{"formula": "monoclinic Ga₂Se₃(010)/cubic Ho₂O₃(110)", "xc": "r²SCAN+rVV10", "ideal work of separation (W_sep) [J m⁻²]": 1.46, "minimum distance across the interface d_min [Å]": 1.86, "interfacial dipole energy [eV]": 2.46}
{"formula": "Fm-3m Al(100) on Cmc21 Mg2PN3(100)", "xc": "r²SCAN+rVV10", "remark": "this method failed a lab check: work of separation", "ideal work of separation (W_sep) [J m⁻²]": 1.26}
{"formula": "orthorhombic Sb₂S₃(100)/cubic YNiBi(110)", "xc": "r²SCAN+rVV10", "ideal work of separation (W_sep) [J m⁻²]": 1.33, "minimum distance across the interface d_min [Å]": 2.15, "interfacial dipole energy [eV]": 1.05}
{"formula": "hexagonal Pm(0001)/orthorhombic Ni₂Ge(001)", "xc": "r²SCAN+rVV10", "ideal work of separation (W_sep) [J m⁻²]": 3.60, "minimum distance across the interface d_min [Å]": 2.53, "work function difference (Pm minus Ni₂Ge) [eV]": -1.39}
{"formula": "hexagonal C(0001)/PbFCl-type LaSF(001)", "xc": "r²SCAN+rVV10", "remark": "this method failed a lab check: work of separation", "ideal work of separation (W_sep) [J m⁻²]": 0.29}
{"formula": "SiO₂(001) [P4₃2₁2]/defect chalcopyrite ZnAl₂Se₄(100)", "xc": "r²SCAN+rVV10", "ideal work of separation (W_sep) [J m⁻²]": 1.10, "minimum distance across the interface d_min [Å]": 1.73, "interfacial dipole energy [eV]": 0.28}
{"formula": "interface between Nb(110) and HfO₂(111) (baddeleyite type)", "xc": "r²SCAN+rVV10", "remark": "this method failed a lab check: a work of adhesion's change between two substrates", "separation work [J m⁻²]": 2.09, "Wad (capped at 2γ_metal) [J m⁻²]": 2.09, "Young's contact angle [degrees]": 99}
{"formula": "bilayer KC3H3O3", "xc": "r²SCAN+rVV10", "work of adhesion (Wad) [J m⁻²]": 0.219, "shear stiffness per unit area [GPa/nm]": 9.0, "interlayer gap between outermost atomic planes [Å]": 0.047}
{"formula": "interface between Pt(001) and sinoite-type Si₂N₂O(010)", "xc": "r²SCAN+rVV10", "remark": "this method failed its lab check", "separation work [J m⁻²]": 2.37, "Wad (capped at 2γ_metal) [J m⁻²]": 2.37, "Young's contact angle [degrees]": 93}
{"formula": "fluorite ThO₂(110)/orthorhombic NiFe₂O₄(100) [spinel (110)]", "xc": "r²SCAN+rVV10", "ideal work of separation (W_sep) [J m⁻²]": 1.66, "minimum distance across the interface d_min [Å]": 1.92, "interfacial dipole energy [eV]": -1.99}
{"formula": "rhombohedral SrSn₂As₂(0001)/rhombohedral Bi₂Te₃(0001)", "xc": "r²SCAN+rVV10", "remark": "this method failed a lab check: work of separation", "ideal work of separation (W_sep) [J m⁻²]": 0.50}
{"formula": "β-WP₂(010)/orthorhombic AuSn₄(010)", "xc": "r²SCAN+rVV10", "ideal work of separation (W_sep) [J m⁻²]": 1.16, "minimum distance across the interface d_min [Å]": 2.40, "work function difference (WP₂ minus AuSn₄) [eV]": 0.69}
{"formula": "AlB2-type YbSi₂(101̄1)/cubic ScPt₃(110)", "xc": "r²SCAN+rVV10", "ideal work of separation (W_sep) [J m⁻²]": 4.07, "minimum distance across the interface d_min [Å]": 2.29, "work function difference (YbSi₂ minus ScPt₃) [eV]": -0.65}
{"formula": "interface between Al₃Sc(111) and molybdenum disilicide-type WSi₂(001)", "xc": "r²SCAN+rVV10", "separation work [J m⁻²]": 2.77, "Wad (capped at 2γ_metal) [J m⁻²]": 2.77, "Young's contact angle [degrees]": 32, "vertical distance across the interface [Å]": 2.11}
{"formula": "interface between Zr(0001) and CrB-type VB(101)", "xc": "r²SCAN+rVV10", "separation work [J m⁻²]": 4.41, "Wad (capped at 2γ_metal) [J m⁻²]": 3.90, "Young's contact angle [degrees]": 0, "vertical distance across the interface [Å]": 1.83}
{"formula": "tetragonal RbAlF₄(001)/triclinic Ca₂V₂O₇(101)", "xc": "r²SCAN+rVV10", "ideal work of separation (W_sep) [J m⁻²]": 0.33, "minimum distance across the interface d_min [Å]": 2.42, "interfacial dipole energy [eV]": -1.79}
{"formula": "P-4m2 InGaP2(112) [zincblende (110)] on P-4m2 AlGaAs2(112) [zincblende (110)], fit 2", "xc": "r²SCAN+rVV10", "ideal work of adhesion [J m⁻²]": 1.87, "closest atomic contact across the interface [Å]": 2.36, "dipole at the interface [eV]": -0.03}
{"formula": "bcc Mo(111)/α-SrUO₄(011̄2)", "xc": "r²SCAN+rVV10", "remark": "this method failed a lab check: work of separation", "ideal work of separation (W_sep) [J m⁻²]": 1.92}
{"formula": "hexagonal Cr₂AlC(0001)/cubic ScSe(100)", "xc": "r²SCAN+rVV10", "ideal work of separation (W_sep) [J m⁻²]": 2.54, "minimum distance across the interface d_min [Å]": 2.44, "work function difference (Cr₂AlC minus ScSe) [eV]": 1.62}
{"formula": "R-3m LiPb(10-11) on C2/m As2Te3(201)", "xc": "r²SCAN+rVV10", "remark": "this method failed a lab check: work of separation", "ideal work of separation (W_sep) [J m⁻²]": 0.82}
{"formula": "interface between Zn(0001) and calcium hexaboride-type YB₆(111)", "xc": "r²SCAN+rVV10", "separation work [J m⁻²]": 1.04, "Wad (capped at 2γ_metal) [J m⁻²]": 1.04, "vertical distance across the interface [Å]": 2.23}
{"formula": "bilayer of InTeI", "xc": "r²SCAN+rVV10", "work of adhesion (Wad) [J m⁻²]": 0.20, "shear stiffness per unit area [GPa/nm]": 8.9, "interlayer gap between outermost atomic planes [Å]": 2.390}
{"formula": "A15 Nb₃Te(100)/orthorhombic RuB₂(110)", "xc": "r²SCAN+rVV10", "ideal work of separation (W_sep) [J m⁻²]": 3.45, "minimum distance across the interface d_min [Å]": 2.19, "work function difference (Nb₃Te minus RuB₂) [eV]": -1.69}
{"formula": "Fm-3m SnTe(110) on Pnma MoO3(100)", "xc": "r²SCAN+rVV10", "ideal work of separation (W_sep) [J m⁻²]": 0.34, "minimum distance across the interface d_min [Å]": 2.39, "interfacial dipole energy [eV]": -1.85}